TlGa2Al3As6 [P3m1] by PBEsol+SOC → formation energy per atom -0.3 eV/atom
ZrRhPdAu [Pmmm] by r2SCAN+SOC → formation energy per atom -0.8 eV/atom
Ba3Zn2Sb4 [C2/m] by vdW-DF3-opt2 → formation energy per atom -0.8 eV/atom
Pb2LaNbO6 [I4/m] by HSE06 → formation energy per atom -2.2 eV/atom
ZnAlPSe [R3m] by r2SCAN → formation energy per atom -0.8 eV/atom
Sr3GeO5 [P-43m] by r2SCAN → formation energy per atom -2.7 eV/atom
SrIn2Ag3 [P6/mmm] by r2SCAN → formation energy per atom -0.3 eV/atom
MoIr2Ga [P4/mmm] by r2SCAN → formation energy per atom -0.4 eV/atom
CuSnP2 [I-42d] by PET-MAD-S 1.6 (machine-learned potential) → formation energy per atom 0.0 eV/atom
CaZn2 [Imma] by PBEsol → formation energy per atom -0.3 eV/atom; vs lab value: formation enthalpy -22.5 kcal/mol, or -0.325 eV/atom (298 K)
KNaCdSn [F-43m] by PET-MAD-S 1.6 (machine-learned potential) → formation energy per atom -0.2 eV/atom
Hf2PS2 [R-3m] by HSE06+D3(BJ) → formation energy per atom -1.7 eV/atom
LuGeNO2 [Imma] by MACE-MPA-0 (machine-learned potential) → formation energy per atom -1.9 eV/atom
NaBa2SbO [P4/mmm] by PBEsol → formation energy per atom -1.5 eV/atom
Y2ZrN2 [R-3m] by r2SCAN+rVV10 (remark: doubtful: it includes the strain energy of another functional's geometry) → formation energy per atom -1.6 eV/atom
Mo2Ru3Ni [P-6m2] by GAM → formation energy per atom 0.1 eV/atom
Ni5Al4Si [P4/mmm] by r2SCAN → formation energy per atom -0.6 eV/atom
PdAuAgIn [I-4m2] by LDA → formation energy per atom -0.3 eV/atom
Sr2PtO4 [Cmmm] by r2SCAN+D3(BJ)-ATM → formation energy per atom -2.1 eV/atom
Ga2Al2PSb3 [R3m] by r2SCAN → formation energy per atom -0.3 eV/atom
In3Ga2B2N7 [R3m] by N12 (remark: doubtful: it includes the strain energy of another functional's geometry) → formation energy per atom 0.1 eV/atom
BaCa2LaAu [P4/mmm] by r2SCAN+rVV10 → formation energy per atom -0.3 eV/atom
Mg2Ga2S3Te2 [P-3m1] by rev-vdW-DF2 → formation energy per atom -0.9 eV/atom
Fe3CoNi [Cmcm] by LDA (remark: doubtful: it includes the strain energy of another functional's geometry) → formation energy per atom 0.1 eV/atom